Simulation summary

At the r2SCAN+rVV10 level, BaS·8H2O (space group Amm2) shows a formation energy of -1.15 eV/atom.